crystal  symmetry  functional  remark  SnN2–SnP2 mixing energy (Pa-3 endmembers as reference) [meV/atom]
Sn4P5N3  R3  optB88-vdW  doubtful: it includes the strain energy of another functional's geometry  67.40